- MoTe2 (P-6m2, No. 187), nanosheet, N = 2 layers: HSE06 calculated electronic band gap 1.5 eV [experimental value: MoTe2 (phase not stated): optical gap 1.1 eV (monolayer, approximate optical transition energy)]
- Na2Li2PtO4 (Cm): r²SCAN+rVV10 (remark: doubtful: a missing or small moment may come from starting with too little spin, or none) calculated electronic band gap 0.0 eV
- V2WRh(110) surface (P4/mmm, No. 123), 4.3 Å thick film: vdW-DF2 calculated electronic band gap 0.0 eV
- Zn2OS (I-42d, No. 122): rMS-RPBEl calculated electronic band gap 1.4 eV [experimental value: ZnO0.5S0.5 (alloy): band gap 2.6 eV (films by pulsed laser deposition and ALD)]
- NaScGe2O6 (C2/c), (001) surface, 10.7 Å film: r²SCAN calculated electronic band gap 2.3 eV
- BeHg3S4 (P-43m, No. 215): HSE12 calculated electronic band gap 1.7 eV
- Ca3Al2Si2 (Immm), (010) surface, 6.7 Å film: PBEsol calculated electronic band gap 0.0 eV
- NbNi8, (100) surface slab, slab thickness ca. 11 Å, Miller indices {110} in the underlying cubic lattice, Cu substitution at the outermost Ni positions: HSE06 calculated electronic band gap 0.0 eV
- Co3NiSe2S6 (C2/m): r²SCAN+rVV10 calculated electronic band gap 0.0 eV
- NbW (P4/nmm), (110) surface, 11.2 Å film: HSE06 calculated electronic band gap 0.0 eV
- Nb2Co3Sn, (10-10) surface slab, thickness t ≈ 9 Å (ordered-cell indices), Ni substitution at the outermost Co sites: HSE03+SOC calculated electronic band gap 0.0 eV
- La2SbSe (R-3m), (11-20) surface, 4.4 Å film: HSE06 calculated electronic band gap 0.0 eV